First-principles data

According to DD-RSH-CAM, carbon tetrabromide phase II (at 8 GPa) has a calculated minimum direct band gap of 3.987 eV.
At the vdW-DF2 level, C34H44 (P-1, #2) (at 1.5 GPa) shows a calculated minimum direct band gap of 1.474 eV.
At the AM05 level, Lu2SSe2 (Immm, #71) (+2% [001] uniaxial strain) shows a calculated minimum direct band gap of 1.348 eV.
According to r2SCAN+rVV10, GeSb4S7 (P-3m1, #164) (+1.5% biaxial strain in (0001), no Poisson relaxation) has a calculated minimum direct band gap of 0.593 eV.
At the r2SCANh level, Mg2ZnCdSeTe3 (Pm, #6) shows a calculated minimum direct band gap of 2.507 eV.
According to HISS, TiW3S4Se4 (P3m1) (remark: doubtful) has a calculated minimum direct band gap of 1.705 eV.
According to HSE06, C8H4Cr2Te8P2 (Cmce, #64) has a calculated minimum direct band gap of 1.026 eV and a direction-averaged hole mass m_h (harmonic mean) of 1.718 m0.
According to LDA, lithium trisilicate (Pbcm, #57) (+0.8% [100] uniaxial strain) has a calculated minimum direct band gap of 5.420 eV.
According to B1WC, CaAl2ZrO6 (R3, #146) has a calculated minimum direct band gap of 6.078 eV.
According to DD-RSH-CAM, Y2SSe2 (R3m, #160) has a calculated minimum direct band gap of 3.721 eV.
According to B1WC, CFN (Imm2) (at 3 GPa) has a calculated minimum direct band gap of 7.479 eV.
According to HSE06, Na2UF8 (I4/mmm, #139) has a calculated minimum direct band gap of 4.883 eV and a direction-averaged hole mass m_h (harmonic mean) of 4.234 m0.
At the M05-2X level, Cd2HgO3 (Imm2) shows a calculated minimum direct band gap of 3.076 eV.
According to HSE06, Li2HfF6 (P-31m) (at 9 GPa) has a calculated minimum direct band gap of 10.16 eV.
According to r2SCAN, Mg3Nb6O11 (P-3m1, #164) (+1.5% biaxial strain in (10-10), no Poisson relaxation) has a calculated minimum direct band gap of 0.959 eV.
At the HSE06+D3 level, fcc Rn shows a calculated minimum direct band gap of 6.072 eV and a direction-averaged hole mass m_h (harmonic mean) of 1.557 m0.